- magnesium metastannate (C2/m): HSE calculated band gap 3.92 eV [measured: MgSnO3 (phase not stated): optical gap = 3.38 eV (film, direct allowed, spray-deposited from 1:1 Mg:Sn solution, annealed at 500 C, Tauc plot)]
- ZnAuAl2Ba (I4mm): rev-vdW-DF2 density of states within about 0.2 eV of the Fermi level 0.543 states/eV per atom